Cu10Zn8InSn (space group I4/mmm)
functional: PBEsol
N(E) within ~0.4 eV of EF: 0.225 states/eV per atom
highest zone-center phonon frequency of the computed cell: 225.8 cm-1

tetragonal VAgAl2 (space group P4/mmm), neutral aluminum-on-silver antisite, 32-atom cell
functional: r2SCAN
N(E) within ~0.4 eV of EF: 0.509 states/eV per atom

monoclinic ZrVS4 (space group Pc)
functional: PBEsol
N(E) within ~0.4 eV of EF: 0.314 states/eV per atom
near-EF spin polarization: 79.01 %
Voigt–Reuss–Hill shear modulus: 38.40 GPa
VRH-averaged elastic modulus E: 100.3 GPa
maximum local spin moment: 1.020 Bohr magnetons
isotropic Poisson ratio (VRH): 0.306

triclinic La3Ag3In (space group P-1)
functional: PBEsol
N(E) within ~0.4 eV of EF: 1.100 states/eV per atom